{"compound": "BaCaF2Cl2", "space_group": "P4mm, no. 99", "method": "HSE06@PBE", "calculated energy band gap [eV]": 6.51}